Crystal & Symmetry & Case & Functional & Result & measured \\
\hline
tetragonal Li$_{5}$Cu$_{3}$ & P4/mmm & on the lattice of Au5Cu3 & r2SCAN meta-GGA & average nearest-neighbor distance ⟨d$_{NN}$⟩ 2.605 Å; ⟨d$_{NN}$⟩ (Li site, 12-fold coordination) 2.862 Å & - \\
tetragonal Ca$_{2}$LaY & P4mm & - & HSE06 hybrid DFT & softest optical mode frequency at q = 0 (negative if unstable) 75.30 cm-1 & - \\
tetragonal V$_{2}$ZnPd$_{5}$ & I4/mmm & - & DFT (PBEsol) & density of states within about 0.2 eV of the Fermi energy 1.042 states/eV per atom; spin polarisation in the vicinity of the Fermi level 91.96 %; Voigt–Reuss–Hill shear modulus 79.80 GPa; VRH-averaged elastic modulus E 210.1 GPa; elastic modulus C$_{11}$ 315.7 GPa; elastic modulus C$_{12}$ 96.23 GPa & - \\
alpha-Ga$_{2}$O$_{3}$ & - & -3.6% biaxial strain in the (10-10) plane, other dimensions held & HISS & calculated lowest direct bandgap 6.909 eV & unstrained Ga2O3 (α (corundum), R-3c): smallest direct gap = 5.3 eV \\